* Y3Au2Ge (No. 123): DFT (PBEsol) (remark: without LO-TO splitting) highest-frequency Γ mode without LO–TO splitting 173 cm⁻¹
* Lu2S2Te (Immm), on the lattice of Sc2S2Te: r2SCAN0 calculated minimum direct band gap 3.330 eV
* GaAl4As5 (Imm2): r2SCAN+D4 formation energy -0.58 eV/atom
* LaAu4In (No. 216): r2SCAN meta-GGA formation energy -0.52 eV/atom
* SrLaS2F (No. 129): r2SCAN+SOC m_e* 0.48 m_e
* LaCuSnS3 (P21/m): DFT (PBEsol) softest optical mode frequency at q = 0 (negative if unstable) 44.10 cm⁻¹, orientationally averaged electronic relative permittivity ε_r,∞ 9.448, directionally averaged long-wavelength refractive index 3.074
* Ga (R-3m): r2SCAN meta-GGA (remark: doubtful: two programs disagree under PBEsol) cell parameter along the c axis 18.38 Å
* KAlC2O6 (No. 148): DFT-LDA (remark: doubtful) reciprocal of the direction-averaged inverse hole effective mass 3.523 m_e
* Sr2HFCl2 (No. 115): HSE06 hybrid DFT (remark: doubtful) reciprocal of the direction-averaged inverse hole effective mass 2.362 m_e
* SrLaCuGa (No. 216): PET-MAD-S 1.6 (machine-learned potential) formation energy -0.28 eV/atom
* TaNb2Al (No. 123): optB88-vdW density of states within about 0.2 eV of the Fermi energy 0.659 states/eV per atom
* FrCsIn2S4 (No. 5): HSE06 hybrid DFT (remark: doubtful: it includes the strain energy of another functional's geometry) energy of mixing ΔE_mix (reference states: FrInS2 and CsInS2, both in space group C2/c) 1.003 meV atom⁻¹